Calculated properties

With r2SCAN, we obtain for Mn2VTi (space group Fm-3m, #225) a mean Bader charge (Ti) of 1.14 e, a mean Bader charge (V) of 0.60 e and a mean Bader charge (Mn) of -0.87 e.
Calculations on AlCm3S6 (space group Cmc2_1, #36) with r2SCAN yield a mean Bader charge (Al) of 2.34 e, a mean Bader charge (Cm) of 1.89 e and a mean Bader charge (S) of -1.34 e.
Calculations on Ni2V4P3 (space group Amm2, #38) with r2SCAN yield a mean Bader charge (V) of 1.04 e, a mean Bader charge (Ni) of -0.14 e and a mean Bader charge (P) of -1.28 e.
Calculations on HfGaAcO5 (space group C2/c, #15) with r2SCAN yield a mean Bader charge (Ga) of 1.91 e, a mean Bader charge (Ac) of 2.34 e, a mean Bader charge (Hf) of 2.72 e and a mean Bader charge (O) of -1.39 e.
Calculations on InAu2MgBa (space group I-4m2, #119) with r2SCAN yield a mean Bader charge (Ba) of 1.31 e, a mean Bader charge (Mg) of 1.47 e, a mean Bader charge (Au) of -1.45 e and a mean Bader charge (In) of 0.12 e.
Calculations on SrCoP2O8 (space group R-3, #148) with r²SCAN+U yield a mean Bader charge (Sr) of 1.73 e, a mean Bader charge (Co) of 1.82 e, a mean Bader charge (P) of 3.86 e and a mean Bader charge (O) of -1.41 e.
Calculations on Sr2(CN2)Cl2 (space group C2/m) with r2SCAN yield a mean Bader charge (Sr) of 1.64 e, a mean Bader charge (C) of 1.72 e, a mean Bader charge (N) of -1.66 e and a mean Bader charge (Cl) of -0.83 e.
Calculations on Zn4PdY5 (space group P4/mmm, #123) with r2SCAN yield a mean Bader charge (Y) of 1.51 e, a mean Bader charge (Pd) of -1.78 e and a mean Bader charge (Zn) of -1.45 e.
Calculations on TaRbCs2Po4 (space group I-42m, #121) with r²SCAN+rVV10 yield a mean Bader charge (Cs) of 0.75 e, a mean Bader charge (Rb) of 0.78 e, a mean Bader charge (Ta) of 1.31 e and a mean Bader charge (Po) of -0.90 e.
With r2SCAN, we obtain for WNbBa2N5 (space group Cmc2_1, #36) a mean Bader charge (Ba) of 1.48 e, a mean Bader charge (Nb) of 2.26 e, a mean Bader charge (W) of 2.36 e and a mean Bader charge (N) of -1.52 e.
With r2SCAN, we obtain for AgPd14Ti (space group P4/mmm, #123) a mean Bader charge (Ti) of 1.62 e, a mean Bader charge (Pd) of -0.13 e and a mean Bader charge (Ag) of 0.16 e.
Calculations on Sr2K3SbO6 (space group C2/m, #12) with r2SCAN yield a mean Bader charge (K) of 0.81 e, a mean Bader charge (Sr) of 1.57 e, a mean Bader charge (Sb) of 2.91 e and a mean Bader charge (O) of -1.42 e.
With r²SCAN+rVV10, we obtain for C20H32Cl2CuN4O12 (space group P-1, #2) a mean Bader charge (N) of -0.72 e, a mean Bader charge (H) of 0.38 e, a mean Bader charge (Cu) of 1.33 e, a mean Bader charge (C) of 0.17 e, a mean Bader charge (O) of -1.05 e and a mean Bader charge (Cl) of -0.76 e.
With r²SCAN+U, we obtain for MoZnTlF6 (space group Imma, #74) a mean Bader charge (Tl) of 0.90 e, a mean Bader charge (Zn) of 1.54 e, a mean Bader charge (Mo) of 2.18 e and a mean Bader charge (F) of -0.77 e.
With r2SCAN, we obtain for NbV6Mo (space group Amm2) a mean Bader charge (Nb) of -0.09 e, a mean Bader charge (V) of 0.19 e and a mean Bader charge (Mo) of -1.06 e.
With r2SCAN, we obtain for GaPdMg3 (space group Pm, #6) a mean Bader charge (Mg) of 1.32 e, a mean Bader charge (Pd) of -2.63 e and a mean Bader charge (Ga) of -1.32 e.
With r2SCAN, we obtain for Ti8C3N3S2 (space group P-3m1, #164) a mean Bader charge (Ti) of 1.73 e, a mean Bader charge (C) of -1.88 e, a mean Bader charge (N) of -1.86 e and a mean Bader charge (S) of -1.29 e.
Calculations on RhNi2Ti3 (space group P4/mmm, #123) with r2SCAN yield a mean Bader charge (Ti) of 1.35 e, a mean Bader charge (Ni) of -1.32 e and a mean Bader charge (Rh) of -1.42 e.
With r2SCAN, we obtain for IrMn3Sc2 (space group C2/m, #12) a mean Bader charge (Sc) of 1.50 e, a mean Bader charge (Mn) of -0.24 e and a mean Bader charge (Ir) of -2.27 e.
Calculations on Al3TiZr12 (space group P4/mmm, #123) with r2SCAN yield a mean Bader charge (Zr) of 0.30 e, a mean Bader charge (Ti) of 0.17 e and a mean Bader charge (Al) of -1.27 e.
With r²SCAN+U+rVV10, we obtain for FeTlNaBr5 (space group C2/c, #15) a mean Bader charge (Na) of 0.87 e, a mean Bader charge (Tl) of 0.73 e, a mean Bader charge (Fe) of 1.43 e and a mean Bader charge (Br) of -0.60 e.
With r2SCAN, we obtain for Pd6RhNi (space group P4/mmm, #123) a mean Bader charge (Ni) of 0.36 e, a mean Bader charge (Rh) of 0.13 e and a mean Bader charge (Pd) of -0.08 e.
With r2SCAN, we obtain for MnNb2Ti (space group I4/mmm, #139) a mean Bader charge (Ti) of 1.11 e, a mean Bader charge (Nb) of -0.05 e and a mean Bader charge (Mn) of -1.01 e.
With r²SCAN+U, we obtain for Ta3PuCs2O12 (space group R-3m, #166) a mean Bader charge (Cs) of 0.92 e, a mean Bader charge (Pu) of 2.83 e, a mean Bader charge (Ta) of 3.06 e and a mean Bader charge (O) of -1.15 e.